Relaxed structures from a DFT study of interstitial C near the interface of nitrided SiO2 on the polar faces of 4H-SiC

They can include metastable forms and reference structures, such as a clean host or a free molecule. Learned potentials proposed many of the starting structures, and made any amorphous part.

A periodic cell (C84H3N13O62Si122, charge +2), relaxed in HSE06:
284
Lattice="11.0972 0 0 -0.4268 11.089 0 -0.4669 -0.38 26.8402" pbc="T T T"
C 7.981 0.707 0.551
C 2.018 2.066 0.731
C 3.277 7.297 0.697
C 0.195 7.953 0.687
C 10.12 2.946 0.812
C 6.328 6.527 0.759
N 4.995 1.384 0.94
C 1.204 5.065 0.879
N 8.362 8.794 0.904
N 5.394 9.574 0.885
N 10.533 10.977 0.915
N 7.083 3.616 0.986
N 4.182 4.291 0.993
N 9.237 5.832 1.026
N 2.439 10.257 0.96
Si 9.719 1.141 1.313
Si 6.672 1.909 1.35
Si 5.015 7.862 1.289
Si 1.981 8.557 1.335
Si 10.035 9.295 1.298
Si 7.093 10.016 1.258
Si 1.566 0.33 1.365
Si 3.748 2.595 1.369
Si 0.754 3.338 1.432
Si 8.764 4.144 1.435
Si 5.831 4.787 1.44
Si 2.935 5.524 1.431
Si 8.035 7.085 1.409
Si 4.128 10.765 1.369
Si -0.171 6.257 1.47
C 9.67 1.141 3.221
C 6.698 1.864 3.245
C 4.98 7.782 3.208
C 1.98 8.504 3.237
C 10.113 9.245 3.216
C 7.115 10.037 3.192
C 1.565 0.385 3.259
C 3.701 2.599 3.269
C 0.733 3.342 3.302
C 8.816 4.097 3.305
C 5.843 4.838 3.31
C 2.87 5.573 3.303
C -0.133 6.296 3.324
C 7.964 7.066 3.287
C 4.13 10.741 3.26
Si 8.823 10.493 3.837
Si 6.265 0.149 3.872
Si 3.275 0.877 3.886
Si 0.286 1.612 3.877
Si 8.392 2.362 3.88
Si 5.417 3.099 3.889
Si 2.442 3.839 3.906
Si 10.532 4.57 3.913
Si 7.543 5.338 3.917
Si 4.571 6.073 3.903
Si 1.578 6.793 3.902
Si 9.675 7.544 3.897
Si 6.684 8.307 3.857
Si 3.697 9.013 3.859
Si 0.709 9.745 3.865
C 6.263 0.147 5.782
C 3.277 0.881 5.788
C 0.284 1.616 5.777
C 8.393 2.363 5.779
C 5.423 3.105 5.783
C 2.434 3.844 5.796
C 10.529 4.58 5.797
C 7.54 5.335 5.805
C 4.565 6.073 5.798
C 1.572 6.796 5.799
C 9.67 7.541 5.787
C 6.678 8.292 5.774
C 3.696 9.012 5.775
C 0.711 9.742 5.772
C 8.819 10.487 5.751
Si 1.566 0.378 6.371
Si 9.666 1.122 6.362
Si 6.691 1.87 6.4
Si 3.722 2.612 6.381
Si 0.716 3.35 6.376
Si 8.814 4.095 6.388
Si 5.837 4.834 6.409
Si 2.862 5.572 6.402
Si -0.145 6.312 6.392
Si 7.961 7.059 6.404
Si 4.979 7.794 6.409
Si 1.993 8.518 6.399
Si 10.098 9.258 6.379
Si 7.112 10.006 6.394
Si 4.131 10.738 6.391
C 9.658 1.121 8.248
C 1.565 0.377 8.278
C 6.686 1.873 8.305
C 3.732 2.618 8.266
C 0.711 3.36 8.266
C 8.808 4.1 8.273
C 5.831 4.832 8.311
C 2.863 5.572 8.296
C -0.151 6.32 8.281
C 7.962 7.054 8.31
C 4.976 7.789 8.316
C 1.99 8.514 8.311
C 10.095 9.255 8.279
C 7.109 10.003 8.304
C 4.132 10.738 8.303
Si 10.925 -0.109 8.846
Si 2.027 2.129 8.8
Si 10.073 2.85 8.834
Si 7.961 0.639 8.914
Si 4.98 1.377 8.922
Si 7.112 3.603 8.919
Si 4.131 4.337 8.934
Si 1.146 5.112 8.869
Si 9.248 5.816 8.913
Si 6.255 6.557 8.934
Si 3.274 7.287 8.946
Si 0.274 8.031 8.925
Si 8.392 8.778 8.925
Si 5.405 9.504 8.942
Si 2.434 10.228 8.896
C 2.041 2.139 10.662
C 10.068 2.847 10.698
C 1.146 5.122 10.746
C -0.182 -0.105 10.751
C 7.964 0.644 10.827
C 4.972 1.374 10.841
C 7.119 3.606 10.825
C 9.255 5.813 10.826
C 6.255 6.556 10.839
C 8.4 8.788 10.837
C 2.415 10.234 10.841
C 4.128 4.331 10.863
C 3.26 7.284 10.87
C 0.265 8.03 10.851
C 5.392 9.499 10.864
Si 1.538 0.434 11.074
Si 0.706 3.357 11.109
Si 9.679 1.158 11.389
Si 6.683 1.886 11.433
Si 8.843 4.077 11.41
Si 7.971 7.054 11.426
Si 3.695 2.604 11.456
Si 5.849 4.832 11.467
Si 2.829 5.548 11.479
Si -0.14 6.291 11.463
Si 4.97 7.76 11.495
Si 1.96 8.499 11.481
Si 10.106 9.277 11.456
Si 7.107 10.009 11.453
Si 4.126 10.745 11.475
C 1.428 0.6 12.914
C 0.731 3.339 12.853
C 9.708 1.165 13.312
C 6.67 1.889 13.313
C 8.891 4.056 13.338
C 7.982 7.06 13.298
C 7.118 10.011 13.35
C 3.669 2.597 13.413
C 5.892 4.837 13.382
C 2.817 5.49 13.426
C -0.138 6.269 13.432
C 4.957 7.722 13.424
C 1.967 8.468 13.39
C 10.122 9.312 13.402
C 4.136 10.708 13.406
Si 8.379 2.372 13.919
Si 2.202 3.743 13.891
Si -0.409 4.444 13.863
Si 7.644 5.334 13.917
Si 6.294 0.166 13.981
Si 0.16 2.006 13.951
Si 5.441 3.151 14.015
Si 9.644 7.565 13.975
Si 6.69 8.262 13.979
Si 3.682 8.961 13.975
Si 8.807 10.545 13.96
C 1.691 0.326 14.113
Si 4.547 5.959 14.063
Si 1.562 6.689 14.111
Si 3.534 0.931 14.198
Si 0.674 9.497 14.229
C 0.709 3.351 15.192
O 8.466 2.192 15.549
O 7.938 5.424 15.526
H 6.708 8.264 15.458
O 3.454 8.895 15.588
O 8.63 10.745 15.589
N 6.396 0.434 15.714
O 4.538 5.667 15.693
N 9.488 7.731 15.685
O 3.799 1.011 15.783
N 5.465 3.144 15.767
N 1.626 6.701 15.886
N 0.723 9.274 15.919
Si 8.017 0.764 16.22
H 0.668 3.298 16.276
Si 5.234 1.53 16.391
Si 8.976 6.261 16.44
Si 2.153 8.31 16.367
O 10.35 5.375 16.667
Si 5.026 4.517 16.76
Si 10.436 8.675 16.789
Si 0.594 6.162 17.218
O 6.115 5.205 17.733
O 7.991 0.895 17.787
O 3.924 3.911 17.817
O 8.243 6.722 17.763
O -0.005 7.571 17.772
O 2.626 8.265 17.871
O 9.756 9.627 17.883
O 5.093 1.605 17.992
O 1.143 5.568 18.634
Si 6.889 6.358 18.561
O 6.001 7.702 18.685
O 0.327 0.599 18.788
Si 4.042 2.596 18.785
O 2.603 1.881 18.884
Si 10.035 10.458 19.249
Si 7.651 0.4 19.293
O 2.079 10.332 19.314
O 6.063 10.351 19.296
Si 2.5 8.778 19.393
Si 1.773 0.672 19.528
Si 5.575 8.854 19.747
O 9.035 -0.217 19.799
O 7.444 5.816 19.959
O 3.986 8.764 20.001
O 7.412 1.74 20.146
O 10.147 6.187 20.139
Si 0.685 6.316 20.062
O 1.453 7.768 20.109
O 4.579 2.858 20.264
O -0.353 9.808 20.58
Si 8.807 5.508 20.783
O 8.92 3.884 20.869
O 1.484 0.835 21.12
O 6.278 8.476 21.134
Si 7.909 2.711 21.359
O 1.19 5.604 21.423
Si 5.114 2.638 21.776
Si 0.24 10.695 21.833
O 6.54 3.395 21.905
O 5.421 1.093 22.163
O 8.572 6.123 22.242
O 7.653 10.419 22.172
O 8.632 1.843 22.515
Si 6.642 9.217 22.508
O 10.559 0.121 22.748
O 3.984 3.138 22.791
O 1.273 9.93 22.81
Si 8.999 0.346 23.012
Si 1.288 5.766 23.027
O 5.338 9.826 23.226
Si 5.29 0.241 23.535
Si 7.728 6.607 23.51
O 2.333 6.916 23.456
O 7.344 8.159 23.455
O 1.828 4.368 23.593
O 6.393 5.71 23.686
O -0.103 6.12 23.753
O 3.738 0.211 23.896
Si 3.187 3.671 24.077
Si 2.041 10.365 24.176
O 8.654 0.027 24.577
O 4.576 7.325 24.69
O 6.16 0.86 24.773
O 4.198 4.691 24.813
Si 5.289 5.877 24.84
O 8.632 6.538 24.826
Si 2.981 7.525 24.795
O 2.55 9.054 24.942
O 1.512 0.143 25.138
O 2.658 2.537 25.102
Si 10.119 6.055 25.11
O -0.05 2.175 25.228
O 8.273 2.372 25.363
Si 7.615 0.868 25.51
O 9.976 4.478 25.491
Si 1.424 1.662 25.692
Si 9.734 2.919 25.832
O 2.532 6.715 26.138
O -0.3 7.146 26.14
O 6.112 5.895 26.224
H 0.778 4.689 26.629

A periodic cell (C83H3N13O62Si122), relaxed in r2SCAN:
283
Lattice="11.0972 0 0 -0.4268 11.089 0 -0.4669 -0.38 26.8402" pbc="T T T"
C 7.942 0.738 0.531
C 1.982 2.1 0.707
C 3.245 7.327 0.692
C 0.168 7.992 0.68
C 10.085 2.979 0.784
C 6.3 6.559 0.756
N 4.959 1.418 0.908
C 1.174 5.105 0.851
N 8.328 8.827 0.878
N 5.361 9.605 0.857
N 2.405 10.291 0.932
N 10.498 11.012 0.884
N 7.048 3.651 0.958
N 4.148 4.329 0.965
N 9.207 5.87 0.998
Si 7.057 10.046 1.246
Si 1.531 0.365 1.348
Si 9.681 1.174 1.293
Si 6.635 1.943 1.333
Si 3.713 2.632 1.349
Si 4.984 7.894 1.279
Si 1.952 8.592 1.323
Si 10 9.33 1.282
Si 4.095 10.798 1.349
Si 0.72 3.379 1.407
Si 8.732 4.179 1.415
Si 5.797 4.82 1.428
Si 2.901 5.558 1.423
Si 8.005 7.119 1.401
Si -0.2 6.295 1.457
C 1.528 0.423 3.233
C 9.627 1.175 3.191
C 6.661 1.898 3.225
C 3.668 2.638 3.244
C 4.948 7.816 3.197
C 1.949 8.539 3.219
C 10.076 9.28 3.195
C 7.079 10.069 3.178
C 4.097 10.775 3.236
C 0.7 3.387 3.27
C 8.783 4.133 3.282
C 5.809 4.874 3.295
C 2.839 5.61 3.29
C -0.163 6.334 3.305
C 7.933 7.101 3.275
Si 0.242 1.659 3.844
Si 8.786 10.527 3.832
Si 6.23 0.183 3.869
Si 3.244 0.915 3.867
Si 8.354 2.399 3.869
Si 5.384 3.134 3.884
Si 2.409 3.876 3.899
Si 10.497 4.611 3.904
Si 7.51 5.372 3.914
Si 4.538 6.108 3.906
Si 1.546 6.83 3.901
Si 9.643 7.579 3.894
Si 6.652 8.34 3.861
Si 3.664 9.05 3.859
Si 0.672 9.778 3.85
C 0.226 1.675 5.715
C 0.672 9.779 5.742
C 8.78 10.519 5.742
C 6.226 0.18 5.775
C 3.243 0.923 5.755
C 8.351 2.401 5.761
C 5.393 3.141 5.771
C 2.404 3.885 5.785
C 10.493 4.626 5.781
C 7.509 5.369 5.797
C 4.536 6.11 5.799
C 1.541 6.837 5.794
C 9.637 7.574 5.779
C 6.644 8.323 5.775
C 3.663 9.049 5.771
Si 1.507 0.439 6.299
Si 9.627 1.162 6.35
Si 6.654 1.902 6.41
Si 3.695 2.648 6.381
Si 0.679 3.393 6.363
Si 8.784 4.129 6.394
Si 5.808 4.867 6.421
Si 2.832 5.615 6.421
Si -0.175 6.353 6.407
Si 7.931 7.09 6.418
Si 4.944 7.831 6.432
Si 1.955 8.563 6.41
Si 10.065 9.29 6.384
Si 7.072 10.038 6.411
Si 4.087 10.778 6.401
C 1.466 0.478 8.13
C 9.611 1.157 8.222
C 0.679 3.41 8.236
C 6.651 1.897 8.31
C 3.714 2.655 8.254
C 8.784 4.127 8.271
C 5.81 4.862 8.317
C 2.839 5.624 8.311
C -0.173 6.361 8.293
C 7.936 7.079 8.317
C 4.94 7.827 8.339
C 1.949 8.573 8.314
C 10.064 9.279 8.275
C 7.061 10.027 8.319
C 4.075 10.78 8.303
Si 10.878 -0.07 8.817
Si 1.993 2.178 8.762
Si 10.055 2.874 8.835
Si 2.304 10.356 8.848
Si 7.933 0.662 8.929
Si 7.092 3.622 8.938
Si 1.124 5.145 8.885
Si 9.233 5.84 8.934
Si 8.363 8.804 8.947
Si 4.947 1.393 8.958
Si 4.107 4.371 8.952
Si 6.229 6.587 8.96
Si 3.231 7.356 8.996
Si 0.262 8.07 8.969
Si 5.339 9.549 8.989
C 2.058 2.088 10.605
C -0.131 -0.112 10.702
C 10.087 2.837 10.688
Si 1.696 0.275 10.771
C 7.985 0.638 10.832
C 7.125 3.598 10.836
C 1.153 5.107 10.751
C 9.265 5.81 10.839
C 4.968 1.355 10.879
C 4.123 4.347 10.873
C 6.25 6.565 10.863
C 3.226 7.37 10.93
C 0.288 8.042 10.904
C 8.388 8.792 10.852
C 5.31 9.533 10.919
Si 0.744 3.309 11.104
Si 9.741 1.128 11.39
Si 8.869 4.057 11.425
Si 6.702 1.863 11.469
Si 3.683 2.584 11.469
Si 5.855 4.824 11.49
Si 2.821 5.565 11.52
Si -0.116 6.269 11.51
Si 7.982 7.05 11.455
Si 4.961 7.774 11.545
Si 10.125 9.296 11.482
Si 7.092 10.018 11.492
Si 1.919 8.561 11.749
Si 4.07 10.786 11.73
C 2.111 10.546 12.073
C 0.826 3.231 12.827
C 9.819 1.096 13.29
C 6.756 1.839 13.347
C 8.953 3.998 13.338
C 8.039 7.015 13.322
C 3.743 2.521 13.405
C 5.941 4.79 13.4
C 10.193 9.259 13.423
C 7.19 9.971 13.386
C 2.863 5.425 13.46
C -0.086 6.166 13.474
C 5.013 7.679 13.469
C 1.869 0.133 13.584
C 2.018 8.317 13.583
C 4.299 10.651 13.583
Si 0.505 1.677 13.779
Si 8.503 2.306 13.916
Si 2.281 3.643 13.888
Si -0.312 4.263 13.877
Si 7.707 5.276 13.928
Si 5.487 3.084 14.014
Si 9.725 7.516 13.986
Si 6.754 8.222 14.008
Si 8.896 10.501 13.964
Si 6.388 0.123 14.061
Si 4.593 5.912 14.074
Si 3.753 8.904 14.085
Si 3.48 0.809 14.178
Si 1.602 6.596 14.188
Si 0.795 9.596 14.223
C 0.811 3.145 15.145
O 7.981 5.374 15.548
H 6.77 8.224 15.49
O 8.543 2.174 15.56
O 8.684 10.724 15.605
O 4.587 5.654 15.716
N 9.553 7.683 15.705
O 3.546 8.82 15.706
N 6.46 0.421 15.793
O 3.774 0.983 15.791
N 5.48 3.1 15.779
N 1.652 6.646 15.964
N 0.773 9.303 15.963
Si 8.089 0.76 16.244
H 0.787 3.081 16.233
Si 5.219 1.479 16.388
Si 2.17 8.287 16.395
Si 9.021 6.221 16.453
O 10.374 5.322 16.746
Si 5.046 4.476 16.752
Si -0.607 8.659 16.792
Si 0.615 6.13 17.265
O 8.1 0.899 17.824
O 3.919 3.894 17.812
O 6.125 5.154 17.763
O 8.258 6.692 17.769
O 0.012 7.551 17.817
O 2.614 8.23 17.924
O 9.744 9.579 17.899
O 5.082 1.57 18.005
Si 6.895 6.337 18.544
O 1.159 5.551 18.7
O 6.004 7.687 18.668
O 0.324 0.562 18.806
Si 4.039 2.581 18.772
O 2.592 1.882 18.927
Si 7.686 0.394 19.3
O 6.086 10.349 19.29
Si 10.031 10.412 19.251
Si 2.511 8.768 19.424
O 2.1 10.329 19.368
Si 1.768 0.659 19.546
Si 5.592 8.847 19.725
O 9.047 -0.25 19.855
O 7.429 5.829 19.974
O 4.009 8.764 20.027
Si 0.687 6.327 20.087
O 7.429 1.731 20.166
O 10.142 6.219 20.171
O 1.475 7.768 20.185
O 4.587 2.881 20.252
O -0.352 9.757 20.588
Si 8.797 5.533 20.79
O 8.917 3.906 20.896
O 1.454 0.819 21.144
O 6.31 8.465 21.116
Si 7.914 2.718 21.369
O 1.173 5.582 21.445
Si 5.102 2.651 21.762
Si 0.222 10.658 21.833
O 6.538 3.387 21.928
O 5.383 1.093 22.135
O 7.58 10.463 22.196
O 8.555 6.157 22.252
O 8.656 1.86 22.529
Si 6.6 9.225 22.495
O 10.533 0.064 22.756
O 3.967 3.159 22.781
O 1.257 9.899 22.82
Si 8.983 0.35 23.02
Si 1.267 5.784 23.037
O 5.262 9.81 23.181
O 2.314 6.945 23.447
Si 5.253 0.239 23.503
Si 7.698 6.637 23.51
O 7.301 8.189 23.473
O 1.806 4.397 23.639
O 6.368 5.726 23.67
O -0.132 6.154 23.744
O 3.702 0.236 23.884
Si 3.173 3.681 24.078
Si 2.017 10.374 24.177
O 8.65 0.037 24.593
O 6.141 0.851 24.733
O 4.559 7.341 24.686
O 4.191 4.696 24.819
Si 5.273 5.891 24.835
O 8.598 6.571 24.831
Si 2.963 7.545 24.791
O 2.549 9.079 24.959
O 1.472 0.155 25.123
O 2.643 2.533 25.086
Si 10.088 6.082 25.101
O -0.083 2.193 25.195
O 8.231 2.393 25.334
Si 7.584 0.881 25.498
O 9.939 4.498 25.455
Si 1.389 1.678 25.676
Si 9.697 2.939 25.806
O 2.5 6.716 26.117
O -0.317 7.182 26.113
O 6.112 5.919 26.209
H 0.761 4.738 26.601
